Compound & Symmetry & System & Method & Remark & Result \\
\hline
IGZO (InGaZnO4) & P2/m & rhenium incorporated on the gallium sublattice, Ga/Zn row ordering, q = +4 & DFT-r2SCAN & such values missed their lab check, which had only other elements & Ga 2p binding energy shift relative to defect-free bulk in the initial-state approximation (single atom 3.3 Å from the defect centre) 1.64 eV; mean initial-state Zn 2p binding energy shift of 2 atoms at 3.4 Å from the defect centre, relative to the pristine crystal 1.77 eV; mean initial-state Ga 2p binding energy shift of 2 atoms at 3.5 Å from the defect centre, relative to the pristine crystal 1.60 eV; initial-state Zn 2p core-level binding energy shift relative to the pristine crystal, averaged over 2 atoms at 3.5 Å from the defect center (lower value of 2 inequivalent site types at that distance) 1.58 eV; mean Zn 2p BE shift vs. defect-free bulk in the initial-state approximation (2 atoms 3.5 Å from the defect centre, higher-valued of 2 groups at this distance) 1.67 eV; In 3d binding energy shift relative to defect-free bulk in the initial-state approximation (single atom 3.8 Å from the defect centre) 1.32 eV \\
wurtzite gallium nitride & - & defect pair of fluorine incorporated on the nitrogen sublattice and boron incorporated on the gallium sublattice, net charge +2 e & DFT-r2SCAN & such values missed their lab check, which had only other elements & mean initial-state Ga 2p binding energy shift of 3 atoms at 2.8 Å from the defect centre, relative to the pristine crystal 1.36 eV; Ga 2p binding energy shift relative to defect-free bulk in the initial-state approximation (single atom 2.9 Å from the defect centre) 1.06 eV; mean initial-state Ga 2p binding energy shift of 2 atoms at 3.7 Å from the defect centre, relative to the pristine crystal 0.73 eV; mean initial-state Ga 2p binding energy shift of 2 atoms at 3.9 Å from the defect centre, relative to the pristine crystal 0.80 eV \\
zinc-blende gallium arsenide & - & defect pair of a hydrogen interstitial and silicon incorporated on the arsenic sublattice, net charge 0 e & DFT-r2SCAN & such values missed their lab check, which had only other elements; one k-point can split like atoms by about 0.3 eV & Ga 2p binding energy shift relative to defect-free bulk in the initial-state approximation (single atom 2.5 Å from the defect centre) 0.25 eV; Ga 2p binding energy shift relative to defect-free bulk in the initial-state approximation (single atom 2.6 Å from the defect centre) -0.44 eV; mean initial-state Ga 2p binding energy shift of 2 atoms at 2.7 Å from the defect centre, relative to the pristine crystal -0.44 eV \\
β-gallium oxide & - & arsenic incorporated on the gallium sublattice, 0 charge state, on the gallium site with 6 oxygen neighbors between 1.94 and 2.07 Å & DFT-r2SCAN & such values missed their lab check, which had only other elements & mean initial-state Ga 2p binding energy shift of 2 atoms at 3.1 Å from the defect centre, relative to the pristine crystal 0.05 eV; mean initial-state Ga 2p binding energy shift of 2 atoms at 3.2 Å from the defect centre, relative to the pristine crystal -0.12 eV; initial-state Ga 2p core-level binding energy shift relative to the pristine crystal, averaged over 2 atoms at 3.3 Å from the defect center (lower value of 2 inequivalent site types at that distance) 0.06 eV; mean Ga 2p BE shift vs. defect-free bulk in the initial-state approximation (2 atoms 3.3 Å from the defect centre, higher-valued of 2 groups at this distance) 0.21 eV \\